Computed values

Compound  Space group  System  Theory  Lowest optical-branch frequency at the BZ center (negative for an imaginary mode) [cm⁻¹]
Pt2Al3  P-3m1, #164  -0.8% (0001) biaxial strain  MEAM (force field)  141.7